crystal & space group & system & experimental value & method & remark & result \\
\hline
WVSe2Te2 & - & ultrathin sheet, +3% uniaxial strain along the shortest lattice vector & - & GGA-PBEsol & doubtful & longest W bond length in the first coordination shell 2.801 Å \\
orthorhombic Cs2TaNbO6 & #25 & (001) biaxial strain, ε = -3.6% & - & r²SCAN & - & a 3.694 Å; unit-cell edge length b 7.391 Å; c 6.458 Å; ρ 5.987 g/cc; avg. NN distance r_NN 2.104 Å; minimum first-shell coordination distance d_min of Nb 1.794 Å \\
CdZnSSe & P3m1 & -2.25% biaxial strain in the (0001) plane & - & GGA-PBEsol & - & strain energy E_s 7.403 meV atom⁻¹; ⟨σ_∥⟩ (tension positive) -2.284 GPa \\
monoclinic MgZnO2 & #8 & (001) biaxial strain, ε = +1.5% & - & LDA & - & strain energy E_s 2.901 meV atom⁻¹; ⟨σ_∥⟩ (tension positive) 2.646 GPa \\
In2GaP2As & P3m1 & - & - & LDA & - & compression modulus 71 GPa \\
trigonal CuSbCl2I2 & #156 & - & - & LDA & - & volume 26.4 Å3/atom \\
cubic Cs2TlBiBr6 & #225 & (001) biaxial strain, ε = -0.75% & - & GGA-PBE & - & ρ 4.405 g/cc; avg. NN distance r_NN 3.172 Å; minimum first-shell coordination distance d_min of Bi 2.867 Å; longest Bi bond length in the first coordination shell 2.880 Å; lattice strain perpendicular to the (001) planes 0.213 % \\
CuI & - & ultrathin sheet, in-plane uniaxial ε = +3%, ⊥ shortest lattice translation, other dimensions kept constant & - & GFN1-xTB (tight binding) & - & strain energy E_s 3.240 meV atom⁻¹; in-plane uniaxial stress (+ tensile, − compressive) 0.689 N/m \\
tetragonal CrMn2GaN & #123 & (001) biaxial strain, ε = -3% & - & LDA & - & volume 9.8 Å3/atom \\
monoclinic Zn2GeP2Cl2 & #5 & - & - & GGA-PBE & - & mean Cl-site bond distance (CN = 3) 2.671 Å \\
monoclinic Pd8Ge3Si5 & #8 & - & - & PET-OMat-S (machine-learned potential) & - & isotropic shear modulus μ (Hill approximation) 46.37 GPa; VRH Young's modulus 124.7 GPa \\
hexagonal La2O3 & - & uniaxially strained by +2% along [0001] & La2O3 (C-form, Ia-3): optical gap 5.6 eV (film, onset of strong absorption, UV absorption edge) & r²SCAN & - & calculated minimum direct energy gap 4.404 eV \\